pristine monoclinic HfO$_{2}$(001), surface Hf atom (bonded to 4 O, and to 2 Cl of the adsorbate; 0.8 Å below the adsorbate-free surface's top heavy atom) beside reacted TaCl5 (split into Cl4Ta (on Hf and O) and Cl (on Hf)), coverage 0.95 per nm²
functional: r2SCAN on r2SCAN+rVV10 geometries
remark: the surface is metastable, as it has a lower form; other products may be lower
ground-state partial charge on Hf from Bader analysis: 2.54 e
Bader charge of Hf with the core hole (hole charge included): 2.65 e